1. AlPtZr [P-6m2]: DFT (r2SCAN) energy of formation -0.99 eV per atom
2. Au2HgSiSe4 [I222]: r2SCAN+rVV10 energy of formation -0.22 eV per atom